DFT results

Measurements on bulk Sb2Se3 (Pnma) find a band gap of 1.2 eV (300 K).
Q: What does HSE06@PBE give for a 2D sheet of Sb$_{2}$Se$_{3}$ (No. 62) (1 monolayer)?
A: The theoretical E$_{gap}$ is 1.33 eV.

Q: What does r2SCAN+D3(BJ)-ATM give for AlGaInO$_{6}$Sc (No. 8)?
A: The theoretical E$_{gap}$ is 3.11 eV.

Task: estimate the HSE06@PBE result for a (111)-oriented Na$_{2}$O surface (No. 225) (16.0 Å thick).
Answer: theoretical E$_{gap}$ 3.05 eV

Experimentally, bulk Bi2O6Sr (PbSb2O6 type, P-31m) has a band gap of 1.93 eV.
Task: estimate the hybrid DFT (HSE06) result for a (11-20)-oriented Bi$_{2}$O$_{6}$Sr surface (No. 162) (5.6 Å thick).
Answer: theoretical E$_{gap}$ 2.42 eV

Task: estimate the WC result for a (110)-oriented B2 HgLi surface (9.2 Å thick).
Answer: theoretical E$_{gap}$ 0.00 eV

Q: What does DFT (LDA) give for CoRu$_{3}$ (No. 12)?
A: The theoretical E$_{gap}$ is 0.00 eV.

Task: estimate the DFT-PBEsol result for a slab cut parallel to the (001) plane of GeO$_{2}$ (with a thickness of about 9 Å).
Answer: theoretical E$_{gap}$ 1.88 eV

Task: estimate the HSE06@PBE result for the (110) surface of Li4NH (I41/a) (3.4 Å film).
Answer: theoretical E$_{gap}$ 2.28 eV

Task: estimate the DFT-PBEsol result for a (111)-oriented cubic F$_{2}$Sr surface (6.6 Å thick).
Answer: theoretical E$_{gap}$ 6.41 eV

Q: What does HSEsol give for a 2D sheet of MoSTe (No. 160) (1 monolayer)?
A: The theoretical E$_{gap}$ is 1.68 eV.

Task: estimate the DFT-PBEsol result for a 2D sheet of Br$_{3}$Cl$_{3}$Cr$_{2}$.
Answer: theoretical E$_{gap}$ 1.53 eV

Experimentally, bulk PbS (Fm-3m) has a band gap of 0.41 eV (bulk).
Q: What does GLLB-SC give for a (001)-oriented rock-salt PbS surface (No. 225) (8.8 Å thick)?
A: The theoretical E$_{gap}$ is 1.80 eV.

Q: What does PBE+D3(BJ) give for a 2D sheet of BiSbSeTe$_{2}$ (No. 12) (2L)?
A: The theoretical E$_{gap}$ is 0.46 eV.

Task: estimate the vdW-DF-cx result for PdPtSi$_{2}$ (No. 11).
Answer: theoretical E$_{gap}$ 0.00 eV

Q: What does PBE+D3(BJ) give for a 2D sheet of In$_{2}$SSe (No. 8) (1 monolayer)?
A: The theoretical E$_{gap}$ is 1.91 eV.

Task: estimate the DFT-PBEsol result for PdPtTe2 (C2/m).
Answer: theoretical E$_{gap}$ 0.00 eV